CsTeF5 (Pnma): calculated and measured properties

Density: calculated: r2SCAN meta-GGA 4.21 g/cm³; r2SCAN+rVV10 4.47 g/cm³ | measured: 4.12 g/cm³ (orthorhombic, single crystal, measured density)